Task: estimate the LAK on r2SCAN geometries result for Zn-site-doped ZnO (P63mc, [Y]/([Y]+[Zn]) = 6.25%, N_Y = 2.6×10²¹ cm⁻³) (periodic array of neutral dopants, at the undoped r2SCAN lattice, no spin-orbit coupling) (remark: not checked against measurements).
Answer: shift of the valence band edge on doping (aligned at the host's cores) 0.005 eV, spectral weight kept by the valence band edge 77 %, share of the valence band edge on Y 0.1 %, shift of the conduction band edge on doping (aligned at the host's cores) 0.032 eV, spectral weight kept by the conduction band edge 92 % and share of the conduction band edge on Y 4.0 %

Q: What does LAK on r2SCAN geometries give for aluminum-doped Si3Ge (P-4m2) containing 3.8×10²⁰ cm⁻³ of substitutional Al_Ge (3.12% of that sublattice) (ordered alloy, periodic array of neutral dopants, at the undoped r2SCAN lattice, no spin-orbit coupling) (remark: not checked against measurements)?
A: The shift of the valence band edge on doping (aligned at the host's cores) is 0.073 eV, the spectral weight kept by the valence band edge is 94 %, the share of the valence band edge on Al is 2.2 %, the shift of the conduction band edge on doping (aligned at the host's cores) is 0.036 eV, the spectral weight kept by the conduction band edge is 98 % and the share of the conduction band edge on Al is 0.4 %.

Task: estimate the r2SCAN meta-GGA result for indium-doped Si3Ge (P-4m2) containing 7.5×10²⁰ cm⁻³ of substitutional In_Ge (6.25% of that sublattice) (ordered alloy, periodic array of neutral dopants, at the undoped r2SCAN lattice, no spin-orbit coupling) (remark: not checked against measurements).
Answer: shift of the valence band edge on doping (aligned at the host's cores) 0.155 eV, spectral weight kept by the valence band edge 90 %, share of the valence band edge on In 5.8 %, shift of the conduction band edge on doping (aligned at the host's cores) 0.060 eV, spectral weight kept by the conduction band edge 97 % and share of the conduction band edge on In 3.2 %

Task: estimate the LAK on r2SCAN geometries result for InAs (F-43m) with a substitutional tin concentration of 1.1×10²¹ cm⁻³ (6.25% of the indium sublattice) (periodic array of neutral dopants, at the undoped r2SCAN+rVV10 lattice, no spin-orbit coupling) (remark: not checked against measurements).
Answer: shift of the valence band edge on doping (aligned at the host's cores) -0.068 eV, spectral weight kept by the valence band edge 99 %, share of the valence band edge on Sn 1.1 %, shift of the conduction band edge on doping (aligned at the host's cores) -0.170 eV, spectral weight kept by the conduction band edge 96 % and share of the conduction band edge on Sn 4.8 %